Relaxed structures from a DFT study of a Si vacancy near the interface of HfO2 on Si(001)

They can include metastable forms and reference structures, such as a clean host or a free molecule. Learned potentials proposed many of the starting structures, and made any amorphous part.

A periodic cell (H8Hf78O180Si207, charge +1, net moment 1 μB), relaxed in HSE06:
473
Lattice="10.8885 10.8885 0 -10.8885 10.8885 0 -0.3885 -0.5417 31.6355" pbc="T T T"
O 1.323 9.337 0.16
O 1.222 15.025 0.246
O 1.23 20.159 0.225
O 1.207 4.093 0.338
Si -3.246 8.337 0.384
Si 0.155 10.463 0.408
Si 5.354 10.644 0.377
Si 0.077 21.303 0.415
Si -5.537 10.638 0.45
Si 2.417 13.934 0.519
Si 2.41 3.002 0.563
Si 0.007 5.155 0.671
Si 2.393 8.22 0.688
Si -3.313 13.844 0.691
Si 7.453 14.048 0.735
Si 5.832 15.829 0.719
Si -0.011 16.026 0.659
Si 2.338 19.058 0.713
Si -4.755 15.739 0.856
Si 7.145 8.33 1.103
Si 1.2 1.251 1.706
Si -1.548 9.426 1.69
Si 1.255 12.174 1.663
Si 9.227 9.434 1.788
Si 6.559 12.174 1.804
Si -1.576 4.008 1.927
Si 4.073 4.064 1.866
Si -4.19 6.757 1.894
Si -6.991 9.443 1.881
Si 3.906 9.547 1.862
Si -4.339 12.122 1.865
Si -1.509 14.747 1.902
Si 3.974 14.959 1.915
Si 1.187 6.713 1.963
Si 1.112 17.58 1.997
O -4.014 16.617 2.068
Si 5.507 8.31 3.007
Si -2.859 10.786 3.131
Si -0.126 2.615 3.155
Si 2.702 5.428 3.215
Si -5.616 8.076 3.226
Si -0.225 8.114 3.193
Si -8.371 10.835 3.186
Si 2.555 10.918 3.18
Si 8.055 10.933 3.171
Si -0.108 13.402 3.17
Si -2.925 16.06 3.217
Si -0.307 18.984 3.218
Si -2.828 5.448 3.294
Si -5.666 13.466 3.276
Si 5.231 13.506 3.251
Si 2.582 16.282 3.279
Si 4.135 6.823 4.426
Si 1.269 4.026 4.496
Si -4.224 9.453 4.531
Si 1.202 9.483 4.498
Si -1.503 12.107 4.545
Si 1.187 14.864 4.535
Si -1.655 17.602 4.53
Si 1.124 20.353 4.527
Si -1.487 1.351 4.576
Si -1.481 6.775 4.645
Si 6.69 9.596 4.551
Si -7.028 12.14 4.612
Si 3.883 12.205 4.628
Si -4.253 14.779 4.64
Si 6.637 14.92 4.553
Si 3.905 17.651 4.623
Si 2.658 8.128 5.803
Si -2.869 2.7 5.921
Si 2.544 2.668 5.933
Si -0.079 5.381 5.901
Si 5.318 5.388 5.897
Si -2.888 8.123 5.944
Si 7.966 8.14 5.904
Si -5.601 10.792 5.91
Si -0.15 10.785 5.927
Si 10.704 10.83 5.927
Si 5.293 10.866 5.942
Si -2.849 13.457 5.948
Si -0.214 16.245 5.858
Si 5.274 16.265 5.941
Si 2.501 19.01 5.916
Si 2.527 13.566 5.963
Si 1.292 6.76 7.227
Si 1.177 1.31 7.276
Si 3.924 4.043 7.268
Si -1.485 4.052 7.255
Si -4.247 6.754 7.278
Si 6.641 6.765 7.269
Si -6.987 9.456 7.261
Si -1.518 9.459 7.308
Si 3.933 9.475 7.252
Si 9.345 9.467 7.284
Si -4.246 12.139 7.3
Si 1.175 12.182 7.284
Si 6.656 12.225 7.293
Si -1.522 14.888 7.261
Si 3.905 14.921 7.311
Si 1.148 17.615 7.254
Si -0.166 2.679 8.634
Si -2.852 5.409 8.605
Si -5.632 8.098 8.628
Si -0.12 8.092 8.614
Si 5.266 8.107 8.627
Si -8.33 10.84 8.605
Si 2.566 10.829 8.606
Si -5.598 13.553 8.626
Si -0.168 13.554 8.642
Si -2.869 16.286 8.595
Si -0.184 18.99 8.638
Si 2.581 5.395 8.656
Si -2.886 10.806 8.681
Si 7.993 10.835 8.655
Si 5.285 13.564 8.661
Si 2.528 16.283 8.654
Si -1.522 1.327 9.992
Si 1.194 4.027 10.007
Si -4.217 4.069 9.965
Si -1.497 6.737 9.989
Si -6.973 6.75 10.009
Si 3.942 6.754 10.02
Si -4.285 9.448 10.011
Si -9.679 9.477 9.962
Si 1.224 9.475 9.971
Si 6.606 9.468 10.002
Si -6.992 12.193 9.979
Si -1.526 12.21 10.004
Si 3.897 12.183 9.99
Si -4.227 14.946 9.955
Si 1.181 14.904 10.021
Si -1.533 17.618 10.001
Si -0.13 -0.031 11.317
Si -2.866 2.727 11.33
Si -8.329 8.134 11.346
Si -2.921 8.059 11.334
Si 7.95 8.066 11.338
Si -0.126 10.853 11.322
Si -2.87 13.618 11.33
Si 2.552 2.655 11.368
Si -5.588 5.379 11.354
Si -0.153 5.388 11.386
Si 5.31 5.374 11.361
Si 2.57 8.128 11.352
Si -5.656 10.833 11.357
Si 5.233 10.829 11.367
Si 2.549 13.536 11.374
Si -0.165 16.277 11.388
Si -1.532 9.471 12.568
Si 9.355 9.473 12.564
Si -4.308 12.297 12.607
Si 6.585 12.296 12.609
Si 3.938 4.01 12.701
Si 1.247 6.75 12.709
Si 3.94 14.895 12.698
Si 1.241 17.64 12.705
Si 1.198 1.305 12.765
Si -1.517 4.041 12.772
Si -4.257 6.71 12.774
Si 6.628 6.712 12.784
Si -7.007 9.472 12.765
Si 3.885 9.467 12.775
Si 1.198 12.189 12.773
Si -1.524 14.931 12.776
Si -2.901 10.912 13.787
Si 7.989 10.911 13.79
Si -0.195 8.132 13.94
Si -0.197 19.024 13.938
Si -0.12 2.707 14.145
Si 2.648 5.389 14.076
Si -5.662 8.069 14.11
Si 5.225 8.067 14.125
Si -5.618 13.569 14.114
Si -0.125 13.595 14.146
Si 5.274 13.568 14.113
Si 2.645 16.277 14.068
Si -2.89 5.355 14.18
Si -8.345 10.846 14.174
Si 2.544 10.841 14.18
Si -2.89 16.247 14.188
Si -4.217 9.583 15.133
Si 6.676 9.582 15.141
Si -1.643 1.305 15.273
Si -1.647 12.192 15.273
Si -1.427 6.759 15.387
Si -9.773 9.411 15.409
Si 1.114 9.407 15.415
Si -1.425 17.653 15.39
Si 1.304 4.082 15.498
Si -6.931 12.186 15.545
Si 3.962 12.184 15.543
Si 1.304 14.97 15.493
Si -4.295 4.017 15.578
Si -6.963 6.703 15.596
Si 3.923 6.703 15.611
Si -4.298 14.905 15.581
Si -2.781 8.341 16.418
Si 8.116 8.348 16.429
Si 1.982 7.598 16.628
Si -0.572 10.589 16.551
Si 10.324 10.595 16.553
Si 1.989 18.491 16.618
Si 0.323 5.853 16.698
Si -5.341 10.87 16.732
Si 5.555 10.876 16.736
Si -3.208 13.17 16.746
Si 7.687 13.175 16.747
Si 0.33 16.748 16.691
Si 2.91 2.964 16.878
Si 2.909 13.847 16.87
Si 5.144 5.199 17.095
Si 5.139 16.085 17.086
O -1.723 9.483 17.193
O 9.176 9.489 17.201
O -3.909 7.654 17.322
O 6.995 7.673 17.349
O -4.252 11.99 17.293
O 6.645 11.996 17.295
O 4.029 14.898 17.547
O 4.032 4.013 17.561
H -2.501 2.824 17.938
H -2.509 13.709 17.936
O -0.303 0.427 18.014
H 2.189 8.022 18.031
O -5.891 9.908 17.961
O 5.008 9.92 17.971
O -0.316 11.308 18.013
H 2.202 18.915 18.02
O -0.043 5.413 18.208
O -0.041 16.315 18.202
O 2.339 2.338 18.276
O 2.337 13.212 18.261
O -5.174 5.76 18.514
O 5.73 5.763 18.519
Hf -4.923 8.006 19.015
Hf 5.974 8.029 19.034
Hf -1.69 10.249 19.303
Hf 9.218 10.254 19.309
O -3.19 8.989 19.403
O 7.708 9.01 19.436
Hf 0.978 12.305 19.442
Hf 0.985 1.416 19.455
O -9.221 10.323 19.55
O 1.669 10.325 19.538
O -6.988 7.923 19.582
O 3.907 7.933 19.575
Hf -7.213 10.026 19.71
Hf 3.675 10.036 19.713
O -0.328 2.852 19.796
O -0.33 13.748 19.778
O -2.319 6.155 19.864
O -2.828 11.805 19.896
O 8.075 11.797 19.919
O -6.581 11.986 19.944
O -2.31 17.067 19.877
Hf -0.782 4.869 19.964
O 4.319 11.984 19.965
Hf -0.78 15.769 19.953
O -4.941 13.93 20.062
O 5.962 13.921 20.072
Hf -6.974 14.095 20.194
Hf 3.927 14.091 20.212
O -0.8 8.777 20.312
O -0.795 19.669 20.328
O 2.47 4.605 20.486
Hf -4.067 4.972 20.463
O 2.471 15.485 20.487
Hf -4.067 15.876 20.455
O -5.409 9.772 20.633
O 5.479 9.765 20.645
O -2.398 14.69 20.638
O -2.389 3.791 20.668
O -4.385 7.137 20.729
O 6.511 7.148 20.745
O -0.407 0.404 20.782
O -0.417 11.294 20.768
Hf -4.668 11.838 20.783
Hf 6.236 11.82 20.807
O 4.801 5.105 21.049
O 2.075 2.014 21.062
Hf 3.313 6.662 21.128
O 2.07 12.899 21.053
O 4.802 15.978 21.063
Hf 3.327 17.544 21.144
Hf -2.528 7.866 21.169
Hf -2.518 18.762 21.188
Hf -1.681 2.032 21.399
Hf -1.694 12.926 21.368
Hf -10.044 9.614 21.486
Hf 0.835 9.613 21.469
O 0.326 16.202 21.54
O 0.33 5.292 21.554
O 1.497 7.679 21.566
O -7.956 10.101 21.636
O 2.925 10.105 21.633
O 1.502 18.568 21.591
O -3.26 9.897 21.882
O 7.597 9.915 21.937
O 7.317 12.838 22.231
O -3.587 12.864 22.205
O -6.881 13.837 22.237
O 4.014 13.813 22.242
Hf 1.666 3.847 22.295
O -6.472 7.702 22.333
O 4.413 7.699 22.331
Hf 1.647 14.737 22.275
O -1.756 6.384 22.43
O -1.766 17.275 22.449
O -4.001 4.955 22.514
O -0.24 13.751 22.545
O -4.004 15.857 22.515
O -0.222 2.847 22.581
O -5.663 11.411 22.644
Hf -5.189 9.147 22.749
O 5.226 11.399 22.666
Hf -7.705 11.787 22.733
Hf 3.178 11.795 22.727
Hf 5.685 9.139 22.768
O 3.006 5.522 22.916
O -0.693 8.768 22.866
O 3.013 16.367 22.935
O -0.72 19.663 22.877
Hf 0.152 6.794 22.996
Hf 0.143 17.69 23.008
O -3.482 7.981 23.244
Hf -5.916 15.497 23.186
Hf 4.99 15.459 23.226
O 7.397 7.985 23.281
O -9.816 10.687 23.272
O 1.059 10.69 23.261
O -1.668 11.689 23.401
O 9.238 11.665 23.442
O 2.045 2.287 23.689
Hf -2.273 9.787 23.708
Hf 8.604 9.778 23.747
O 2.023 13.184 23.673
Hf -3.05 6.028 24.029
Hf -3.064 16.929 24.049
Hf 0.216 1.519 24.112
O 0.877 5.093 24.086
Hf -4.121 12.412 24.114
Hf 0.189 12.425 24.077
Hf 6.749 12.396 24.135
O 0.84 15.98 24.073
O 1.628 7.78 24.342
O -4.203 10.4 24.39
O 5.897 14.136 24.423
O -5.036 14.157 24.44
O 1.618 18.661 24.354
O -5.151 6.011 24.528
O 6.625 10.37 24.467
O 3.303 10.633 24.467
O -7.583 10.664 24.492
O 5.744 5.995 24.555
O -0.951 6.675 24.848
O 4.98 8.545 24.805
O -5.903 8.628 24.763
O -0.979 17.579 24.867
O 3.618 4.329 24.979
Hf 2.594 6.084 24.979
Hf 2.588 16.925 24.957
O 3.65 15.192 25.082
Hf 1.602 9.639 25.23
O -2.319 4.441 25.252
Hf -9.221 9.619 25.271
O -2.385 15.344 25.279
O 0.216 13.802 25.536
O 0.318 2.904 25.582
O -5.73 12.209 25.604
O 5.112 12.223 25.637
O -2.07 9.641 25.705
Hf -0.338 4.848 25.799
O -3.236 7.071 25.838
O 8.804 9.635 25.755
O -10.141 11.329 25.812
O 0.719 11.363 25.784
O 7.971 12.425 25.804
O -2.922 12.463 25.782
Hf -0.393 15.739 25.79
Hf -6.12 10.289 25.914
Hf 4.749 10.271 25.878
O -3.241 17.944 25.916
Hf -5.208 7.282 26.099
Hf 5.68 7.232 26.152
Hf -6.46 13.967 26.192
Hf 4.399 13.933 26.366
O -7.232 6.873 26.485
O 1.442 5.738 26.595
O 3.713 6.781 26.572
Hf -1.476 7.8 26.557
O 1.404 16.593 26.566
Hf -1.472 18.692 26.614
O 0.292 8.81 26.683
O 0.349 19.647 26.738
O -7.83 9.543 26.802
O 2.99 9.531 26.756
Hf -3.043 3.315 26.895
O -4.917 4.178 26.912
Hf -3.1 14.207 26.934
O 6.07 9.125 27.14
O -4.663 9.229 27.059
O -5.022 15.042 27.057
Hf -2.908 10.774 27.307
Hf 0.458 12.759 27.344
O 2.521 13.603 27.329
Hf 0.549 1.862 27.385
O 2.717 2.775 27.391
O -1.061 3.419 27.392
Hf 8.088 10.791 27.384
O -1.11 14.309 27.385
O -0.967 6.033 27.529
O -0.986 16.913 27.551
O -1.015 0.562 27.89
O -1.097 11.42 27.853
O 4.504 11.163 27.956
O -6.373 11.267 28.002
O -3.803 12.592 28.048
O -4.753 6.739 28.107
O 7.147 12.595 28.087
Hf 2.376 17.577 28.135
Hf 2.45 6.721 28.24
O -2.01 8.91 28.212
O 8.972 8.957 28.248
O 6.255 6.766 28.39
O 1.38 11.154 28.541
O -9.41 11.145 28.558
Hf -0.145 9.751 28.691
Hf 3 10.002 28.741
O 3.705 16.168 28.654
Hf -0.007 20.636 28.701
O -3.044 4.343 28.752
Hf -7.718 9.965 28.842
O 4.745 13.825 28.757
O -3.034 15.212 28.808
Hf -5.004 4.898 28.887
O 3.786 5.326 28.899
Hf -0.698 4.673 29.032
O -9.219 8.492 29.013
O 1.542 8.506 28.965
Hf -0.74 15.532 29.048
O 0.632 3.028 29.07
O 4.102 8.302 29.088
Hf 6.032 8.576 29.14
O 0.562 13.884 29.085
Hf 2.541 14.504 29.148
Hf -4.993 15.738 29.125
Hf 2.616 3.623 29.227
O 1.292 5.394 29.229
O -6.501 8.43 29.209
Hf -4.509 8.477 29.188
O -3.911 10.426 29.221
O 6.929 10.415 29.186
O 1.245 16.267 29.198
Hf 5.646 12.063 29.267
O -5.992 13.902 29.334
Hf -5.206 12.038 29.365
O -3.396 7.331 30.489
O 10.216 10.224 30.529
O -0.688 10.254 30.537
O 4.463 10.718 30.555
O -6.458 10.793 30.674
O -8.183 13.211 30.745
O 2.796 13.271 30.724
O -5.526 4.829 30.798
O -1.057 5.093 30.925
H -3.447 12.933 30.874
H 7.276 13.184 30.887
O -1.108 16.003 30.939
O -5.098 16.043 31.113
H 2.677 7.032 31.163
H 2.584 17.861 31.173
O 6.022 8.827 31.512
O -4.809 8.959 31.588

A periodic cell (H8Hf78O180Si207), relaxed in HSE06:
473
Lattice="10.8885 10.8885 0 -10.8885 10.8885 0 -0.3885 -0.5417 31.6355" pbc="T T T"
O 1.349 9.335 0.215
Si 5.388 10.476 0.23
O 1.338 20.163 0.159
O 1.181 14.998 0.282
Si 0.16 21.275 0.292
O 1.192 4.087 0.358
Si -3.249 8.369 0.401
Si 0.173 10.456 0.427
Si -5.509 10.712 0.45
Si 2.404 13.933 0.528
Si 2.442 3.054 0.572
Si -0.021 5.135 0.679
Si 2.387 8.172 0.712
Si 7.443 13.975 0.75
Si 5.843 15.79 0.725
Si -0.008 16.058 0.674
Si 2.407 19.069 0.727
Si -3.38 14.14 0.796
Si -4.787 16.124 0.817
O -1.215 20.523 0.773
Si 1.205 1.224 1.681
Si -1.556 9.456 1.708
Si 6.525 12.047 1.729
Si 1.269 12.165 1.69
Si 3.997 9.409 1.849
Si -4.332 12.259 1.839
Si -1.595 3.964 1.928
Si 4.087 4.198 1.894
Si -4.188 6.745 1.883
Si -6.946 9.481 1.893
Si 3.984 14.922 1.925
Si 1.132 6.702 1.986
Si -1.528 14.905 2.008
Si 1.163 17.586 2.007
Si 8.926 8.927 2.06
Si -3.765 17.923 2.077
Si -0.176 2.529 3.143
Si 2.605 10.834 3.149
Si -2.868 10.864 3.109
Si -5.594 8.082 3.227
Si -0.26 8.118 3.212
Si 7.89 10.732 3.189
Si -8.352 10.852 3.192
Si -0.112 13.447 3.179
Si 5.239 13.419 3.214
Si -2.839 5.419 3.29
Si 2.602 5.4 3.272
Si 5.363 8.085 3.254
Si -5.664 13.561 3.274
Si 2.615 16.266 3.288
Si -2.778 16.295 3.442
Si -0.231 18.885 3.365
Si 1.196 3.955 4.511
Si -4.212 9.487 4.513
Si 1.187 9.477 4.504
Si 9.335 12.091 4.515
Si 6.628 14.862 4.527
Si -1.507 6.757 4.65
Si 3.949 6.754 4.61
Si 3.893 12.144 4.625
Si -7.014 12.187 4.603
Si -1.51 12.151 4.551
Si -4.25 14.89 4.625
Si 1.223 14.856 4.566
Si 3.932 17.645 4.626
Si 1.171 20.356 4.564
Si 6.591 9.477 4.668
Si -1.459 17.578 4.834
Si -0.122 5.348 5.911
Si -2.897 8.133 5.936
Si 2.545 8.122 5.908
Si -5.593 10.817 5.9
Si -0.163 10.801 5.92
Si 10.692 10.798 5.937
Si -2.862 13.518 5.934
Si 8.006 13.508 5.883
Si 5.287 16.232 5.929
Si 2.542 19.001 5.942
Si 2.526 2.655 5.952
Si 5.278 5.372 5.974
Si 7.989 8.12 6.009
Si 5.251 10.822 6.008
Si 2.554 13.527 5.963
Si -0.071 16.187 6.04
Si -1.518 3.996 7.24
Si 1.162 1.29 7.282
Si 3.901 4.011 7.316
Si -4.248 6.743 7.266
Si 1.216 6.726 7.284
Si 6.63 6.744 7.326
Si -6.961 9.466 7.268
Si -1.523 9.459 7.304
Si 3.884 9.451 7.314
Si 9.358 9.464 7.348
Si -4.241 12.165 7.29
Si 1.174 12.172 7.293
Si 6.648 12.191 7.31
Si -1.51 14.863 7.32
Si 3.921 14.898 7.316
Si 1.243 17.617 7.352
Si -0.177 2.663 8.639
Si -2.866 5.382 8.593
Si -5.62 8.089 8.631
Si -0.166 8.082 8.647
Si -8.334 10.824 8.61
Si 2.537 10.822 8.645
Si -2.868 16.266 8.634
Si 2.559 5.381 8.684
Si 5.25 8.093 8.666
Si -2.888 10.812 8.673
Si 7.993 10.831 8.694
Si -5.606 13.53 8.654
Si -0.163 13.522 8.678
Si 5.288 13.544 8.674
Si 2.59 16.26 8.712
Si -0.163 18.975 8.68
Si -1.522 1.323 10.017
Si 1.177 4.009 10.023
Si -4.221 4.057 9.974
Si -6.935 6.745 10.045
Si -1.528 6.712 10.001
Si 3.927 6.736 10.046
Si -4.28 9.444 10.009
Si -9.667 9.469 9.988
Si 1.2 9.457 9.995
Si 6.6 9.458 10.026
Si -7.001 12.171 9.995
Si -1.526 12.185 10.027
Si 3.89 12.174 10.007
Si -4.233 14.926 9.979
Si 1.19 14.891 10.041
Si -1.529 17.605 10.027
Si -0.126 -0.038 11.333
Si -2.867 2.725 11.344
Si -2.935 8.045 11.345
Si -2.871 13.599 11.345
Si 2.543 2.64 11.379
Si -5.569 5.368 11.382
Si -0.166 5.377 11.396
Si 5.303 5.358 11.378
Si -8.319 8.12 11.363
Si 2.558 8.117 11.369
Si 7.949 8.056 11.355
Si -5.66 10.813 11.365
Si -0.137 10.831 11.35
Si 5.226 10.822 11.382
Si 2.55 13.525 11.397
Si -0.161 16.262 11.405
Si -1.541 9.448 12.585
Si 9.355 9.465 12.575
Si -4.313 12.28 12.613
Si 6.581 12.292 12.616
Si 3.93 3.995 12.71
Si 1.236 6.737 12.719
Si 3.941 14.889 12.712
Si 1.244 17.63 12.715
Si 1.197 1.295 12.782
Si -1.522 4.034 12.788
Si -4.254 6.701 12.801
Si 6.624 6.699 12.794
Si -7.004 9.458 12.782
Si 3.878 9.457 12.784
Si 1.194 12.176 12.787
Si -1.525 14.916 12.785
Si -2.909 10.896 13.793
Si 7.987 10.907 13.792
Si -0.196 19.014 13.944
Si -0.2 8.116 13.954
Si 2.642 5.379 14.08
Si -5.665 8.057 14.129
Si 5.222 8.059 14.129
Si -5.622 13.555 14.117
Si 5.274 13.561 14.121
Si 2.646 16.271 14.078
Si -0.123 2.699 14.155
Si -2.887 5.347 14.2
Si -8.345 10.834 14.184
Si 2.542 10.83 14.19
Si -0.127 13.583 14.155
Si -2.892 16.235 14.193
Si -4.218 9.572 15.142
Si 6.673 9.577 15.138
Si -1.648 1.299 15.278
Si -1.653 12.18 15.274
Si -1.427 6.748 15.405
Si -9.773 9.401 15.416
Si 1.113 9.396 15.421
Si -1.428 17.643 15.391
Si 1.3 4.074 15.502
Si -6.932 12.177 15.548
Si 3.961 12.178 15.544
Si 1.301 14.962 15.495
Si -4.298 4.008 15.589
Si -6.968 6.694 15.611
Si 3.918 6.695 15.61
Si -4.301 14.894 15.581
Si -2.783 8.33 16.426
Si 8.111 8.339 16.424
Si -0.575 10.579 16.548
Si 10.32 10.585 16.549
Si 1.981 7.589 16.633
Si 1.982 18.481 16.627
Si 0.326 5.845 16.705
Si -5.342 10.863 16.732
Si 5.552 10.869 16.732
Si -3.211 13.161 16.747
Si 0.326 16.738 16.69
Si 7.685 13.167 16.755
Si 2.906 2.956 16.873
Si 2.906 13.841 16.866
Si 5.139 5.19 17.087
Si 5.135 16.076 17.092
O -1.723 9.473 17.191
O 9.173 9.479 17.193
O -3.915 7.642 17.324
O 6.982 7.66 17.331
O -4.254 11.983 17.295
O 6.641 11.986 17.296
O 4.025 14.889 17.549
O 4.027 4.006 17.552
H -2.505 2.815 17.947
H -2.506 13.702 17.933
O -0.311 0.42 18.008
H 2.187 8.012 18.035
O -5.895 9.899 17.954
O 4.999 9.909 17.956
O -0.321 11.304 18.005
H 2.183 18.9 18.031
O -0.038 5.407 18.213
O 2.326 13.203 18.249
O -0.043 16.305 18.199
O 2.335 2.331 18.269
O -5.177 5.751 18.517
O 5.723 5.756 18.508
Hf -4.926 8.003 19.019
Hf 5.966 8.024 19.021
Hf -1.691 10.244 19.296
Hf 9.21 10.251 19.302
Hf 0.977 1.411 19.447
O -3.19 8.983 19.395
O 7.703 9.002 19.408
Hf 0.973 12.301 19.435
O -9.225 10.316 19.531
O 1.663 10.321 19.524
O -6.99 7.914 19.569
O 3.901 7.93 19.558
Hf -7.219 10.02 19.698
Hf 3.67 10.033 19.702
O -0.338 2.845 19.778
O -0.337 13.743 19.764
O -2.323 6.15 19.854
O -2.83 11.8 19.879
O 8.071 11.8 19.903
O -6.586 11.979 19.929
O 4.317 11.982 19.941
Hf -0.79 15.764 19.949
O -2.32 17.058 19.852
Hf -0.787 4.862 19.964
O -4.946 13.925 20.039
O 5.961 13.917 20.062
Hf -6.979 14.091 20.183
Hf 3.927 14.087 20.206
O -0.8 8.77 20.298
O -0.797 19.661 20.307
Hf -4.073 15.871 20.437
O 2.463 4.598 20.469
Hf -4.067 4.967 20.461
O 2.473 15.482 20.473
O -5.411 9.762 20.614
O 5.478 9.762 20.622
O -2.405 14.683 20.624
O -2.393 3.785 20.669
O -4.384 7.134 20.73
O 6.507 7.144 20.727
O -0.411 0.396 20.77
O -0.423 11.288 20.756
Hf -4.671 11.832 20.763
Hf 6.231 11.818 20.792
O 2.07 2.006 21.049
O 4.796 5.101 21.031
O 2.067 12.897 21.039
Hf 3.309 6.66 21.114
O 4.802 15.972 21.055
Hf 3.324 17.534 21.131
Hf -2.525 7.864 21.165
Hf -2.523 18.759 21.17
Hf -1.685 2.022 21.392
Hf -1.7 12.921 21.355
O 0.331 5.293 21.541
Hf -10.046 9.605 21.468
Hf 0.833 9.609 21.457
O 0.328 16.197 21.526
O 1.493 7.676 21.553
O -7.956 10.094 21.618
O 2.921 10.1 21.618
O 1.504 18.56 21.567
O -3.264 9.894 21.87
O 7.614 9.904 21.895
O 7.311 12.83 22.219
O -3.593 12.861 22.179
O -6.888 13.837 22.22
O 4.011 13.807 22.232
Hf 1.666 3.846 22.285
O -6.477 7.697 22.319
O 4.411 7.698 22.308
Hf 1.645 14.733 22.266
O -1.762 6.376 22.419
O -1.764 17.27 22.422
O -4.004 4.95 22.509
O -0.247 13.751 22.528
O -4.005 15.855 22.492
O -0.219 2.845 22.557
O -5.662 11.408 22.621
O 5.216 11.389 22.643
Hf -5.193 9.139 22.737
Hf 5.688 9.14 22.749
Hf -7.705 11.785 22.713
Hf 3.17 11.788 22.72
O -0.708 8.763 22.845
O 3.002 5.519 22.899
O 3.015 16.361 22.922
O -0.709 19.658 22.855
Hf 0.147 6.792 22.986
Hf 0.145 17.687 22.991
O -3.482 7.981 23.236
O -9.808 10.682 23.25
O 1.045 10.692 23.238
Hf -5.914 15.503 23.176
Hf 4.989 15.454 23.221
O 7.403 7.984 23.25
O -1.68 11.688 23.38
O 9.247 11.667 23.409
O 2.046 2.283 23.675
Hf -2.279 9.784 23.699
Hf 8.607 9.781 23.721
O 2.014 13.183 23.657
Hf -3.054 6.025 24.025
Hf -3.064 16.927 24.024
Hf 0.216 1.516 24.092
O 0.868 5.091 24.067
Hf -4.129 12.411 24.087
Hf 0.18 12.422 24.062
Hf 6.75 12.397 24.129
O 0.845 15.975 24.055
O 1.614 7.784 24.324
O 1.632 18.654 24.324
O -4.215 10.396 24.379
O 6.655 10.374 24.411
O 5.891 14.136 24.415
O -5.037 14.152 24.399
O -5.155 6.009 24.521
O 5.745 6.014 24.524
O -7.567 10.654 24.458
O 3.277 10.652 24.456
O -5.899 8.612 24.749
O -0.959 6.68 24.837
O 4.969 8.582 24.759
O -0.972 17.576 24.843
Hf 2.593 16.919 24.941
O 3.624 4.331 24.971
Hf 2.594 6.087 24.954
O 3.647 15.184 25.076
O -2.326 4.446 25.243
Hf -9.208 9.617 25.233
Hf 1.593 9.639 25.23
O -2.373 15.339 25.241
O 0.217 13.8 25.516
O 0.291 2.905 25.55
O -5.739 12.214 25.575
O 5.117 12.218 25.617
O -2.067 9.643 25.692
O 8.813 9.636 25.723
Hf -0.344 4.855 25.787
O -3.24 7.068 25.832
O -10.126 11.329 25.781
O 0.691 11.357 25.767
O 7.971 12.433 25.784
O -2.925 12.454 25.754
Hf -0.389 15.737 25.77
Hf -6.102 10.286 25.886
Hf 4.721 10.277 25.88
O -3.235 17.95 25.874
Hf -5.21 7.275 26.099
Hf 5.688 7.278 26.122
Hf -6.469 13.961 26.19
Hf 4.403 13.924 26.362
O 3.708 6.823 26.507
O -7.234 6.861 26.479
O 1.404 16.585 26.546
O 1.438 5.75 26.567
Hf -1.482 7.801 26.555
Hf -1.476 18.693 26.587
O 0.289 8.801 26.685
O 2.967 9.55 26.743
O 0.359 19.633 26.679
O -7.812 9.534 26.767
Hf -3.043 3.321 26.9
O -4.921 4.186 26.9
Hf -3.084 14.201 26.893
O -4.655 9.227 27.041
O -4.987 15.049 26.959
O 6.096 9.175 27.067
O 2.674 2.774 27.335
Hf -2.906 10.784 27.295
Hf 0.46 12.76 27.332
O 2.51 13.608 27.314
Hf 0.556 1.877 27.353
O -1.054 3.444 27.382
Hf 8.06 10.788 27.35
O -1.1 14.315 27.361
O -0.968 6.043 27.522
O -0.985 16.917 27.53
O -1.021 0.577 27.831
O -1.104 11.428 27.848
O 4.469 11.187 27.929
O -6.356 11.258 27.963
O -3.79 12.606 28.028
O -4.754 6.742 28.111
O 7.12 12.605 28.061
Hf 2.357 17.567 28.114
Hf 2.458 6.762 28.192
O -2.023 8.914 28.207
O 8.989 8.973 28.216
O 6.237 6.776 28.283
O -9.373 11.165 28.476
O 1.369 11.161 28.523
Hf 0.016 20.667 28.603
O -3.056 4.344 28.743
Hf -0.145 9.758 28.69
O 4.728 13.828 28.733
O 3.695 16.179 28.667
O 3.771 5.328 28.764
Hf -7.707 9.96 28.804
Hf 3 10.013 28.773
O -3.03 15.229 28.758
Hf -5.013 4.892 28.883
Hf -0.667 4.684 29.028
O 4.071 8.284 28.964
O -9.198 8.495 28.957
O 1.526 8.525 28.982
Hf -0.758 15.534 29.036
Hf -5.008 15.761 28.983
O 0.642 3.032 29.055
O 6.895 10.428 29.128
O -6.042 13.897 29.147
O 0.548 13.888 29.076
Hf 2.529 14.508 29.138
Hf 2.622 3.642 29.176
O 1.3 5.415 29.204
O -6.462 8.47 29.227
Hf -4.479 8.491 29.174
Hf 6.022 8.56 29.162
O -3.912 10.451 29.203
O 1.229 16.269 29.186
Hf 5.621 12.049 29.251
Hf -5.22 12.059 29.324
O 10.404 10.326 30.431
O -3.397 7.362 30.507
O -0.664 10.233 30.548
O 4.338 10.721 30.515
O -6.44 10.844 30.666
O 2.774 13.303 30.726
O -5.508 4.782 30.8
O -8.14 13.301 30.755
O -1.062 5.074 30.922
H 7.281 13.162 30.894
O -1.102 15.999 30.938
O -5.256 16.056 30.91
H -3.52 13.291 30.959
H 2.607 6.965 31.162
O 5.928 8.781 31.185
H 2.673 17.819 31.227
O -4.785 9.017 31.619
